{"formula": "SrPb2Cd2S3F4", "sg": "C2", "xc": "r2SCAN meta-GGA", "bulk modulus [GPa]": 44}